First-principles data

| formula | system | method | remark | segregation energy for the energetically preferred site, interstitial solute in bulk CuAl2 as reference (negative = stable segregation) [eV] |
|---|---|---|---|---|
| interstitial O at the metastable form of the Σ5 (310)[001] symmetric tilt grain boundary in θ-CuAl2 | solute concentration at the boundary of 1 atom/0.91 nm² | r²SCAN | not checked against measurements; a lower structure may exist | -0.35 |